Computed values

With r2SCAN, we obtain for BiYO3 (space group R-3) a percentage of total facet area from the dominant form in the equilibrium morphology of 73 % and a degree of elongation of the equilibrium particle shape of 1. With r2SCAN+rVV10, we obtain for W4K2O13 (space group P-3) (remark: with most of the surface rearranged) a percentage of total facet area from the dominant form in the equilibrium morphology of 55 %, a degree of elongation of the equilibrium particle shape of 1 and an E_f of a 5 nm nanoparticle of -2.297 eV/atom. Calculations on Nb2Zr4Sc4KC9F2 (space group R-3m) with r2SCAN+rVV10 yield a percentage of total facet area from the dominant form in the equilibrium morphology of 60 %, an E_f of a 5 nm nanoparticle of -1.096 eV/atom and a Wadell sphericity of the Wulff polyhedron of 0.65. With r2SCAN, we obtain for Cs3Bi2Ta3O12 (space group R-3m) a percentage of total facet area from the dominant form in the equilibrium morphology of 86 % and a degree of elongation of the equilibrium particle shape of 1.